Calculated properties

Crystal & Space group & Method & Density [g/cm³] & Energy relative to competing phases [meV per atom] & E$_{coh}$ per atom [eV atom⁻¹] \\
\hline
Rb2SiSeS2 & C2/m & r2SCAN+rVV10 & 3.10 & 3 & 3.82 \\
La4O4SeS2 & Amm2 & DFT (r2SCAN) & 5.60 & 2 & 6.37 \\